Task: estimate the r2SCAN result for the C_O-H complex near the amorphous Al₂O₃/bixbyite In₂O₃(001) interface (z = 0.4 Å into amorphous Al₂O₃, with z = 0 at interface 1) (remark: one site in one model; one charge is only metastable; the passivant doesn't stay bonded at the defect; includes a wider rearrangement of the stack; an unsure charge correction; the same calculation in HSE06 missed its lab check).
Answer: +5/-1 transition level above the VBM of bixbyite In₂O₃ 1.85 eV